Calculated properties

Within r2SCAN ΔSCF, As on Si's site next to Te on Si's site in diamond cubic Si (Fd-3m) (charge +1, atom: Te with 3 Si at 2.59 Å, part of the defect) (remark: such values missed their lab check, which had only other elements; one k-point can split like atoms by about 0.3 eV) is found to have a ΔE_B(Te 3d) relative to Te_Si (q = +2) of -1.00 eV, a Te 3d initial-state CLS vs. Te_Si (q = +2) of -1.10 eV and a Te 3d XPS shift due to final-state effects (referenced to tellurium substituting for silicon in the +2 charge state) of 0.10 eV.